Simulation summary

ZrTi₃Co₂Ge₂ [Pm, #6] was studied in PET-OMat-S (machine-learned potential), where its formation energy per atom equals -0.5 eV/atom. Within LDA, Nb₂SnTe₆ [C2/m, #12] (remark: doubtful: it includes the strain energy of another functional's geometry) is found to have a formation energy per atom of -0.3 eV/atom. Within MACE-MPA-0 (machine-learned potential), Ni₂Ti₃Cu₃Al₂ [Pm, #6] is found to have a formation energy per atom of -0.2 eV/atom. Within r²SCAN, CaBiAsO₆ [P312, #149] is found to have a formation energy per atom of -1.7 eV/atom. Within r²SCAN, Tl₂CaMn₂Te₄ [C2/m, #12] is found to have a formation energy per atom of -0.8 eV/atom. Hf₂VSe₄Te₂ [C2/m, #12] was studied in r2SCAN+D3(BJ), where its formation energy per atom equals -1.0 eV/atom. Within MS-B86bl, BaIn₂O₄ [P2₁/m, #11] (remark: doubtful: it includes the strain energy of another functional's geometry) is found to have a formation energy per atom of -1.8 eV/atom. Within HSE06, C6H8Cl2N2Pt [P2/c] (remark: doubtful: it includes the strain energy of another functional's geometry) is found to have a formation energy per atom of -0.3 eV/atom. Hf₃CoNi₂Si₃ [P3m1, #156] was studied in PBEsol, where its formation energy per atom equals -0.5 eV/atom. YSc₂Sb₃ [I4/mmm, #139] was studied in vdW-DF3-opt1, where its formation energy per atom equals -1.1 eV/atom. Mg₃Y₄Fe₂ [P2/m, #10] was studied in HSE06 (remark: doubtful: it relaxed to a cell whose proportions differ from the given one's by over 8%), where its formation energy per atom equals 0.0 eV/atom. Within RPA@r2SCAN, CuNiO2 [R-3m] is found to have a formation energy per atom of -0.8 eV/atom.